Q: What does WC give for β-SrSi2 [I41/amd]?
A: The density of states within about 0.2 eV of the Fermi level is 0.311 states/eV per atom.

Task: estimate the PBEsol result for ordered PtCd₀.₅Zn₀.₅ [P4/mmm].
Answer: density of states within about 0.2 eV of the Fermi level 0.239 states/eV per atom and mean Fermi velocity 10.24 10⁵ m/s

Task: estimate the WC result for TiGeSi [C2/c] (-0.8% (001) biaxial strain).
Answer: density of states within about 0.2 eV of the Fermi level 0.362 states/eV per atom

Q: What does PBE+rVV10L give for ScCu2 [I4/mmm] (+0.8% biaxial strain in the (001) plane)?
A: The density of states within about 0.2 eV of the Fermi level is 0.394 states/eV per atom, the mean Fermi velocity is 5.004 10⁵ m/s, the energy relative to the unstrained cell is 0.763 meV/atom and the mean in-plane stress, positive in tension is 1.183 GPa.

Task: estimate the r²SCAN result for W₂NbGe₃Si₃ [I4mm] (+2% (100) biaxial strain).
Answer: density of states within about 0.2 eV of the Fermi level 0.229 states/eV per atom and mean in-plane stress, positive in tension 6.930 GPa

Q: What does PBEsol give for the Ti-Ag compound Ti₂Ag [I4/mmm] (same cell size and shape as Zr₂Ag) (remark: doubtful)?
A: The density of states within about 0.2 eV of the Fermi level is 0.634 states/eV per atom.

Task: estimate the r²SCAN result for molybdenum [Im3̄m].
Answer: density of states within about 0.2 eV of the Fermi level 0.572 states/eV per atom and mean Fermi velocity 8.198 10⁵ m/s

Task: estimate the PBE result for HfPtGe [P-62m] (at 2 GPa).
Answer: density of states within about 0.2 eV of the Fermi level 0.332 states/eV per atom

Q: What does PBE give for tantalum boride (Ta₄B₃) [R3m]?
A: The density of states within about 0.2 eV of the Fermi level is 0.499 states/eV per atom.

Task: estimate the PBEsol result for the Na-Pd-Cd-Ga compound NaPdCdGa₂ [P4/nmm] (remark: doubtful).
Answer: density of states within about 0.2 eV of the Fermi level 0.325 states/eV per atom

Task: estimate the PBEsol result for zirconium iron hydride (ZrFeH₂) [Cmmm].
Answer: density of states within about 0.2 eV of the Fermi level 0.621 states/eV per atom and spin polarisation near the Fermi level -14.01 %

Q: What does PBEsol give for magnesium platinum oxide (MgPtO₂) [R3̄m] (same cell size and shape as MgNiO₂)?
A: The density of states within about 0.2 eV of the Fermi level is 0.965 states/eV per atom and the mean Fermi velocity is 2.051 10⁵ m/s.